Simulation summary

| compound | space group | system | functional | result | observed |
|---|---|---|---|---|---|
| In3Pt12Ti(321) surface | No. 229 | - | DFT (r2SCAN) | γ_surf 1.86 J/m^2 | - |
| PPd6 | No. 14 | - | DFT (r2SCAN) | net spin moment 0.00 μB per atom | - |
| As2MoO9Rb2 | No. 2 | - | hybrid DFT (HSE06) | calculated minimum direct energy gap 4.27 eV | - |
| Br6GdK3(021) surface | No. 5 | - | r²SCAN+rVV10 | γ_surf 0.20 J/m^2 | - |
| Tb(SeO3)F | P21/m | - | a learned potential, harmonic, on a structure that the potential relaxed and DFT didn't | lowest Γ-point optical phonon frequency from a machine-learned potential (negative if imaginary) 43 1/cm; highest zone-centre mode wavenumber from an ML force field neglecting LO/TO splitting 879 1/cm; lowest phonon frequency at cell-doubling wavevectors from a machine-learning potential (negative if imaginary) 19 1/cm; MLIP maximum phonon frequency 894 1/cm | - |
| CdMg2Pd4Tl | No. 55 | - | DFT (r2SCAN) | net spin moment 0.00 μB per atom | - |
| N6TiZr5 | No. 12 | dilute solid solution of silver | DFT (r2SCAN) | solution energy of Ag on the N site 5.30 eV; N-site substitutional solution enthalpy of Ag at solute saturation 5.30 eV; relaxation volume of Ag on the N site 16.3 Å3 | - |
| La2IrGa | P21/m | - | DFT (r2SCAN) | heat of formation -0.74 eV per atom | - |
| Cu2HgSe3SnTe | No. 8 | - | r²SCAN+rVV10 | heat of formation -0.27 eV per atom | - |
| zinc-blende BeSe | F-43m | - | DFT (r2SCAN) | incompressibility 80 GPa | bulk modulus = 92.2 GPa |
| rhombohedral antimony selenide | No. 166 | - | r²SCAN+D4 | elongation of the Wulff polyhedron 1; flatness of the equilibrium crystal habit 1.9; largest {hkl} Wulff area fraction 38 %; mean specific surface energy of the Wulff polyhedron 0.21 J/m^2; formation energy E_f of 5 nm NPs -0.218 eV per atom; ECS sphericity 0.87 | - |
| Mg8O16V5 | No. 2 | - | r²SCAN+U | average volume per atom 10.2 Å^3/atom | - |